Simulation summary

Q: What does rMS-RPBEl give for the (101) surface of RbSrCl2Br (space group P4/mbm) (4.7 Å film)?
A: The ionization potential is 6.88 eV.

Q: What does PBE0 give for Ti_W in 2H-WTe2 (5.56% Ti)?
A: The largest spin moment on one atom is 0.253 μB.

Q: What does PBEsol give for a neutral Co vacancy (next to 4 Al, 4 Co and 4 W) in TiWCo3Al3 (space group P-4m2) (32-atom cell, from the pure elements) (remark: doubtful)?
A: The formation energy is 2.05 eV.

Task: estimate the r2SCAN result for V_Mg^{0} (site 2 of 2) in Mg2Cd4ZnSe7 (space group R3m, no. 160) (42-atom cell) (remark: doubtful: the moment doesn't fit the electron count, so bands are partly filled on this k-mesh).
Answer: net spin moment of the cell 1.757 μB and largest spin moment on one atom 0.288 μB